Calculations on Mg₂Co₃Zn intermetallic [#166] with r2SCAN yield a width of the energy range where the principal components of Re ε differ in sign of 0.00 eV and a mean imaginary part of the interband dielectric function from 800 to 2500 nm of 39.